DFT results

formula; space group; functional; density of electronic states at ε_F [per eV per atom]
In2 La7 Pt2; Imm2; r2SCAN meta-GGA; 1.02
Ir1 Tc3; P6_3/mmc; r2SCAN meta-GGA; 0.94
Eu1 I1 Ni1 O6; P312; r2SCAN meta-GGA; 0.35
Al4 Si3 Sr2 Zn1; P-4m2; r2SCAN meta-GGA; 0.24
HfMn6Co6; Immm; r2SCAN meta-GGA; 0.63
Ag4 Cu1 Y5; P4/mmm; r2SCAN meta-GGA; 0.56
HfIr3Al2; P4/mmm; r2SCAN meta-GGA; 0.23
La2 Ru1; Pnma; r2SCAN meta-GGA; 0.44
Al2 Zr1; P6_3/mmc; r2SCAN meta-GGA; 0.24
Ni1 Pt1 V1; Imm2; r2SCAN meta-GGA; 0.77
TaRhIrCu; F-43m; r2SCAN meta-GGA; 0.16
Ir3 Ni1 Si4 Y2; P-4m2; r2SCAN meta-GGA; 0.48
Mg1 Rh1 Sr1; P-62m; r2SCAN meta-GGA; 0.52
Mg12 Pt7 Sr2; P-6; r2SCAN meta-GGA; 0.33
FeCoIrZn; F-43m; r2SCAN meta-GGA; 0.59
Ni3 P2 Y1; C2/m; r2SCAN meta-GGA; 0.50
BaRh2GeP; I4mm; r2SCAN meta-GGA; 0.39
Pt13Ag3; Amm2; r2SCAN meta-GGA; 1.26
Se4 Sn3 Sr1; Cmmm; r2SCAN+rVV10; 0.002
Au1 Cu1 Ti1; I4mm; r2SCAN meta-GGA; 0.36
Ag1 Bi1 Mg1; R3m; r2SCAN+rVV10; 0.22
Al4 Au2 Zr3; C2/m; r2SCAN meta-GGA; 0.45
Ba2 Bi6 Rh1; P-3m1; r2SCAN+rVV10; 0.45
Ir5 Sb1 Sc2; Pbam; r2SCAN meta-GGA; 0.45